Computed values

formula & system & theory & remark & mean O-Ge ICOHP for added O bonded to 2 Ge [eV] & ICOBI_avg (O–Ge) for added O with 2 O–Ge bonds \\
\hline
O adsorbed on clean Ge(100)-p(2×2) with tilted dimers, 0.8 atoms/nm² & surface unit cell of 1.28 nm² & r2SCAN+rVV10 & a rebuilt layer, which a real surface needn't reach; from a provisional projection & -7.20 & 0.87 \\